{"formula": "Li4CeP2", "sg": "R-3m", "xc": "r2SCAN", "ΔH_f [eV per atom]": -0.95}
{"formula": "Li2PbPuBr8", "sg": "P-1", "xc": "r²SCAN+rVV10", "ΔH_f [eV per atom]": -1.47}
{"formula": "Ba3CaTe2O9", "sg": "P-3m1", "xc": "r2SCAN", "ΔH_f [eV per atom]": -2.36}
{"formula": "K2TbTmTe4", "sg": "P2/m", "xc": "r²SCAN+rVV10", "ΔH_f [eV per atom]": -1.65}